{"compound": "8H-ZnS", "system": "Ir(Zn) (site 4 of 4), 1 of 24 replaced", "lab value": "undoped ZnS (8H, P63mc): band gap 3.83 eV", "method": "HSE", "calculated maximum bandgap in the neighbourhood of the Fermi energy [eV]": 1.542, "calculated E_gap (HOMO-LUMO) [eV]": 1.542, "net spin magnetization integrated over the cell [Bohr magnetons]": 3, "largest on-site spin moment [Bohr magnetons]": 1.657}